compound	symmetry	system	functional	remark	result
atomic I adsorbed on Al/Rh-terminated RhAl(110) precovered with 4.9 I per nm²	-	1.01 nm² cell	RPBE//rev-vdW-DF2	the same calculation in rev-vdW-DF2 missed its lab check on clean surfaces	adsorption energy ΔE_ads (exothermic negative) -1.41 eV; change in adsorption energy relative to the clean surface (positive = weaker binding) 1.13 eV
substrate-free ZrO2 film with a thickness of 5 cation layers, cut parallel to the (111) plane of the polar Pca21 crystal	-	polar axis c, with 1 × (3 O replaced by 2 N) on each face per 46 Å² cell	PBEsol on r2SCAN+rVV10 geometries	not checked against measurements	vacuum level step across the film (positive-polarization side minus negative-polarization side) -0.96 eV
hydroxylated monoclinic HfO2(-111), with 2.3 terminal OH and 2.3 bridging OH per nm²	-	reaction O-H* + O-Si(SiCl3)Cl2* → (O)2Si(SiCl3)Cl* + HCl (later ligand exchange; following O-H* + Si2Cl6 → O-Si(SiCl3)Cl2* + HCl; the grafted Si is bonded to one OH of the surface; SiCl3 = trichlorosilyl), 1.31 nm² cell	r2SCAN+rVV10	a surface group had already gained or lost an atom, unlike in the equation; the saddle covers only part of the step; the starting fragment isn't quite the equation's	change in the slab's outward dipole per supercell on going from the initial surface to the saddle point -0.54 e Å
Ta transport along the Σ11 (113)/[1-10] symmetric tilt grain boundary in face-centred cubic Ir	-	-	GGA-PBEsol	the same calculation in r2SCAN missed its lab check	energy penalty for substitutional occupancy by Ta relative to its most stable state there 0.00 eV; energy of the Ta–vacancy complex on Ir sites above the most stable Ta configuration there 1.51 eV
zinc blende SiGe	F-43m	substitutional silver on the silicon site, an ordered alloy, charge -1, spin 1, about C3v symmetry, nucleus: Si with 4 Ge at 2.40 Å, 7.84 Å from the atom with the most spin, mean of 6 alike	HSE06 hybrid DFT	the ground state is unsure; the isotropic part lacks core polarization	Fermi-contact hyperfine coupling a for silicon-29 -5.06 MHz; ²⁹Si anisotropic HFCC A_aniso (A∥ = A_iso + 2A_aniso) -1.16 MHz
amorphous Ga-Zn oxide (Ga:Zn = 5:1)	-	O atom (bonded to 2 Ga and 1 Zn; 3.18 Å from the defect) at an O vacancy holding one H (charge +1; as H on metal; the missing O was bonded to 3 Ga; nearest metals Ga at 1.7 Å, Ga at 2.3 Å, Ga at 2.5 Å, Ga at 2.9 Å and Ga at 3.3 Å)	LAK on r2SCAN geometries	such values missed their lab check; a learned potential made the glass	C_Q(¹⁷O) 6.02 MHz
amorphous In-Ga-Zn oxide (In:Ga:Zn = 4:2:3)	-	O atom (neighbours Zn at 1.98 Å (which has 4 O), Zn at 2.03 Å (4 O), In at 2.10 Å (3 O), In at 2.17 Å (4 O); 2.88 Å from the defect) at an O vacancy holding one H (charge 0; as H on metal; the missing O was bonded to 2 In and 1 Zn; nearest metals Zn at 1.8 Å, In at 1.8 Å, In at 3.3 Å, Ga at 3.5 Å and In at 3.5 Å)	HSE06 on r2SCAN geometries	a learned potential made the glass; it may ionize in a larger cell; this form is never the stable one in HSE06	s-orbital spin population in the atom's PAW sphere 0.009 electrons; p-orbital spin population in the atom's PAW sphere 0.065 electrons
α-aluminum oxide	-	pair made of substitutional lanthanum on the aluminum site and a missing oxygen atom, charge +1, spin 1/2, about C1 symmetry, nucleus: Al with 5 O at 1.74 to 1.98 Å, 3.86 Å from the atom with the most spin	r2SCAN on HSE06 geometries	the isotropic part lacks core polarization	²⁷Al isotropic hyperfine coupling constant 24.1 MHz; ²⁷Al dipolar hyperfine coupling b (A∥ = a_iso + 2b) 3.77 MHz
SiClCH2CHCH2* dissociation into CH2CHCH2* and SiCl* on the Co/Si-terminated CoSi2(110) surface	-	-	harmonic transition-state theory on optB88-vdW//rev-vdW-DF2	the same calculation in rev-vdW-DF2 missed its lab check on barriers; a lower minimum than the products' lies just after the saddle	log10 kb (s⁻¹ per site, unit coverages) at 300 °C 4.5
the reaction MoCl4* + SiI3* → MoCl3* + SiClI3* on Si-terminated hexagonal MoSi2(10-11)	-	-	harmonic transition-state theory on r2SCAN+rVV10//rev-vdW-DF2	the same calculation in rev-vdW-DF2 missed its lab check on barriers; the surface itself rearranges; a lower path, on which other bonds change too, may exist	log10 kb (s⁻¹ per site, unit coverages) at 300 °C 1.7
clean Si(001)-2×1 terminated by a monolayer of Sb	-	neutral S atom on Si's site, 2.36 nm² cell	HSE06-D3(BJ)//r2SCAN+rVV10	r2SCAN+rVV10 missed its lab check; includes a rearrangement of the surface; may include the trapping of the dopant's carrier	segregation energy from the ninth to the third atomic layer (between the dimer rows), negative if favourable -0.25 eV; segregation energy from the ninth to the third atomic layer (under a dimer row), negative if favourable -0.38 eV
antipolar ZrO2 (orthorhombic, Pbca, No. 61) with site occupancies of 3.12% Sc (cation) and 1.56% H (anion)	-	stress-free, one quasi-random Zr31ScO63H cell	DFT-LDA	not checked against measurements	energy above the polar orthorhombic phase (Pca2_1) -12.0 meV per formula unit
anatase-type TiO2 containing 1 interstitial H and 1 Ti-site Lu for every 16 formula units	-	lowest arrangement found, stress-free, space group Pm, the ideal anatase cell's axes a ≤ b	DFT-LDA	the same calculation in r2SCAN+rVV10 missed its lab check	a-axis soft-mode frequency 52 cm-1; ω_soft (E ∥ b) 245 cm-1; soft TO mode frequency for E ∥ c 319 cm-1; fraction of the a-axis ionic permittivity due to the soft mode 0.11; Δε_soft/ε_ion along b 0.45; ratio of the soft-mode dielectric strength to the ionic permittivity along c 0.12
a-InGaO (In:Ga = 1:2)	-	Ga atom (bonded to 4 O; 3.09 Å from the defect) at an O vacancy (charge +2; the missing O was bonded to 1 In and 2 Ga; nearest metals Ga at 2.0 Å, Ga at 2.3 Å, In at 2.5 Å, Ga at 2.9 Å and Ga at 3.1 Å)	r2SCAN meta-GGA	such values missed their lab check; a learned potential made the glass	⁷¹Ga quadrupolar coupling constant C_Q -15.5 MHz; asymmetry ηQ of the quadrupole coupling tensor 0.50
InAlP2	P-4m2	substitutional boron on the phosphorus site	r2SCAN with HSE06 band edges	-	ZPL (e⁻ capture at q = -1) 1.15 eV; lattice reorganization energy λ (e⁻ capture, initial q = -1) 0.25 eV; mean energy of the phonons coupled to electron capture by a center of charge -1 37 meV; Huang–Rhys factor (lower bound) for electron capture in the -1 charge state 6.6; classical electron capture barrier for charge state -1 0.84 eV; luminescence band width at room temperature for capture of an electron by the defect with charge -1 0.29 eV
α-cristobalite SiO2(101) at a hydroxyl coverage of 4.9 nm⁻² (one OH per silanol Si)	-	reaction O-SiH3* + HCOOH → O-SiH2(O2CH)* + H2 (co-reactant's ligand exchange; following O-H* + SiH3(NiPr2) → O-SiH3* + HNiPr2; the grafted Si is bonded to one O of the surface), 1.63 nm² cell	r2SCAN+rVV10	-	ZPE(TS) − ZPE(adsorbed reactants) -0.06 eV; ΔZPE‡ relative to the separated reactants -0.02 eV; ΔE_ZPE for reactant adsorption before reaction 0.04 eV; ΔZPVE from isolated reactants to isolated products -0.18 eV